DFT results

Within ωB97M-V//r2SCAN+rVV10, trichloro(cyclopentadienyl)hafnium adsorbed on a full inhibitor layer of aniline (bound by aniline + OH* → C6H6N* + H2O; 4.2 per nm²), less one molecule per cell, on non-crystalline HfO2 with 6.7 surface OH groups per square nanometer (1.19 nm² periodic slab model) (remark: not checked against measurements; one patch of a glass that a learned potential made) is found to have an energy of molecular adsorption, with negative values meaning bound of -0.95 eV.
(1-ethyl-1,4-cyclohexadiene)(ethylbenzene)ruthenium adsorbed on α-cristobalite SiO2(101) with 4.9 single silanols per nm² (1.63 nm² cell) was studied in optB88-vdW//r2SCAN+rVV10 (remark: not checked against measurements), where its energy of molecular adsorption, with negative values meaning bound equals -1.16 eV.
Within optB88-vdW//r2SCAN+rVV10, tricarbonyl(trimethylenemethane)ruthenium adsorbed on a full inhibitor layer of diethyl disulfide (bound by Et2S2 → 2 C2H5S*; 2.8 per nm²) on bare TiN(100) surface (1.78 nm² periodic slab model) (remark: not checked against measurements; its electronic state is in doubt) is found to have an energy of molecular adsorption, with negative values meaning bound of -0.61 eV.
Within optB88-vdW//r2SCAN+rVV10, H2O adsorbed on a full inhibitor layer of isopropanol (bound by iPrOH → C3H7O* + ½ H2; 3.4 per nm²) on clean Cu(111) surface (1.48 nm² periodic slab model) (remark: r2SCAN+rVV10 missed its lab check on layers' densities and losses) is found to have an energy of molecular adsorption, with negative values meaning bound of -0.34 eV.
Within optB88-vdW//r2SCAN+rVV10, tricarbonyl(cycloheptatriene)molybdenum adsorbed on a full inhibitor layer of aniline (bound by aniline → C6H6N* + ½ H2; 2.7 per nm²) on clean W(110) surface (1.48 nm² periodic slab model) (remark: not checked against measurements) is found to have an energy of molecular adsorption, with negative values meaning bound of -0.88 eV.
Tricarbonyl(trimethylenemethane)ruthenium adsorbed on a full inhibitor layer of 1,2-ethanedithiol (bound by ethanedithiol → C2H5S2* + ½ H2; 3.2 per nm²), less one molecule per cell, on clean Ru(0001) surface (1.57 nm² periodic slab model) was studied in r2SCAN+rVV10 (remark: not checked against measurements; the inhibitors move aside, over an unknown barrier), where its energy of molecular adsorption, with negative values meaning bound equals -3.00 eV.
Tetrakis(dimethylamido)hafnium adsorbed on a full inhibitor layer of (3-aminopropyl)triethoxysilane (bound by APTES → SiC9H22NO3* + H*; 1.7 per nm²) on amorphous Si3N4 with 4.3 NH2 and 4.3 NH per nm² (1.16 nm² cell) was studied in r2SCAN+rVV10 (remark: not checked against measurements; one patch of a glass that a learned potential made; the reference layer relaxed to a lower form; the slab has a lower form), where its energy of molecular adsorption, with negative values meaning bound equals -0.95 eV.